At the DFT-r2SCAN level, ScNiSn in P-62m (r2SCAN structure) shows a mean Fermi velocity of 5.03 ×10⁵ m/s.